| Crystal | Theory | Remark | Result |
|---|---|---|---|
| one H sitting in an O vacancy of amorphous In-W oxide having In:W = 14:1 | HISS | a learned potential made the glass; not checked against measurements; only 4 of 12 sites gave a value | site-to-site standard deviation of the H incorporation energy into the vacancy from H2 gas, per H, q = 0 (empty) and q = +1 (filled), EF at the CBM 0.40 eV |
| one H sitting in an O vacancy of amorphous In-Si oxide having In:Si = 5:1 | HSE06 | a learned potential made the glass; not checked against measurements | site-to-site standard deviation of the H incorporation energy into the vacancy from H2 gas, per H, q = 0 (empty) and q = +1 (filled), EF at the CBM 0.54 eV; site-to-site standard deviation of the H incorporation energy into the vacancy from H2 gas, per H, q = +2 (empty) and q = +1 (filled), EF at the CBM 0.58 eV |